Simulation summary

[transition-state theory on RPBE//r2SCAN+rVV10] Si0.5Ge0.5(100)-(2×1), with one F on each dimer atom, etch step F2(g) → F (on a further Ge) + F (on its neighbour Ge and a further Ge), with the surface's Ge-Ge parted (the first reaction of F2 near the Si-Ge back bond of (*Ge)2SiF2; once the site has reacted with 1 F2), near the site: one Ge atom starts bonded to Si at 2.37, Ge at 2.43, Ge at 2.44, Ge at 2.44 Å, 1.22 nm² cell (remark: r2SCAN+rVV10 missed its lab check on barriers; another bond may react more easily; one random arrangement of the alloy): log10 of the rate of crossing the barrier in s⁻¹ (from the gas at 1 Torr, per free site, 25 °C) = -2.1, log10 of the rate of crossing the barrier in s⁻¹ (from the gas at 1 Torr, per free site, 250 °C) = 0.3, log10 of the rate of crossing the barrier in s⁻¹ (from the gas at 1 Torr, per free site, 600 °C) = 1.7
[transition-state theory on ωB97M-V//r2SCAN+rVV10] a-SiO2 with 1.4 free OH/nm², ligand transfer O* + CH3COCl → O-CO(CH3)* + Cl*, which hands Cl to a top Si atom (originally bonded to 4 O), surface unit cell of 1.45 nm² (remark: not checked against measurements; a higher saddle may lie on the way; a lower path may exist; one patch of a glass that a learned potential made; the barrier may be largely the molecule's release from another site; the site is in a strained three-membered ring; the surface is metastable, as it has a lower form): log10 of the rate of crossing the barrier in s⁻¹ (from the gas at 1 Torr, per free site, 150 °C) = -11.7, log10 of the rate of crossing the barrier in s⁻¹ (from the gas at 1 Torr, per free site, 250 °C) = -9.4, log10 of the rate of crossing the barrier in s⁻¹ (from the gas at 1 Torr, per free site, 350 °C) = -7.9, log10 of the rate constant of crossing the barrier in s⁻¹ (from the adsorbed state, 150 °C) = -9.4, log10 of the rate constant of crossing the barrier in s⁻¹ (from the adsorbed state, 250 °C) = -5.1, log10 of the rate constant of crossing the barrier in s⁻¹ (from the adsorbed state, 350 °C) = -2.2
[transition-state theory on RPBE//r2SCAN+rVV10] Ge(100)-(2×1), with one SH and one H on each dimer, and every SH on the same side of the row, reaction S-H* + Si2Cl6 → S-Si(SiCl3)Cl2* + HCl (first ligand exchange; SiCl3 = trichlorosilyl), 1.28 nm² cell (remark: r2SCAN+rVV10 missed its lab check on barriers): log10 of the rate of crossing the barrier in s⁻¹ (from the gas at 1 Torr, per free site, 100 °C) = -30.1, log10 of the rate of crossing the barrier in s⁻¹ (from the gas at 1 Torr, per free site, 200 °C) = -23.8, log10 of the rate of crossing the barrier in s⁻¹ (from the gas at 1 Torr, per free site, 300 °C) = -19.7, log10 of the rate of crossing the barrier in s⁻¹ (from the gas at 1 Torr, per free site, 400 °C) = -16.8
[transition-state theory on RPBE//r2SCAN+rVV10] clean Si(111)-2×2 with adatoms, reaction PCl3(g) → PCl2* + Cl* (dissociative adsorption; PCl2 goes to the Si adatom and Cl to the Si rest atom) at an adatom and the nearest rest atom (bare Si and bare Si), 1.54 nm² cell (remark: r2SCAN+rVV10 missed its lab check on barriers): log10 of the rate of crossing the barrier in s⁻¹ (from the gas at 1 Torr, per free site, 400 °C) = -1.8, log10 of the rate of crossing the barrier in s⁻¹ (from the gas at 1 Torr, per free site, 600 °C) = -1.1, log10 of the rate of crossing the barrier in s⁻¹ (from the gas at 1 Torr, per free site, 800 °C) = -0.6, log10 of the rate of crossing the barrier in s⁻¹ (from the gas at 1 Torr, per free site, 1000 °C) = -0.2
[transition-state theory on rev-vdW-DF2//r2SCAN+rVV10] NH2/NH-terminated β-Si3N4(10-10) (4.5 NH2/nm², 4.5 NH/nm²), etch step (*N)SiF3 + HF(g) → *NH + SiF4(g) (HF breaking the last Si-N back bond; once the site has reacted with 2 HF; the site also has a dative bond to *NH2), 1.32 nm² supercell (remark: r2SCAN+rVV10 missed its lab check on barriers): log10 of the rate of crossing the barrier in s⁻¹ (from the gas at 1 Torr, per free site, 250 °C) = -1.1, log10 of the rate of crossing the barrier in s⁻¹ (from the gas at 1 Torr, per free site, 600 °C) = 0.2, log10 of the rate constant of crossing the barrier in s⁻¹ (from the adsorbed state, 25 °C) = -6.2, log10 of the rate constant of crossing the barrier in s⁻¹ (from the adsorbed state, 250 °C) = 1.8, log10 of the rate constant of crossing the barrier in s⁻¹ (from the adsorbed state, 600 °C) = 6.0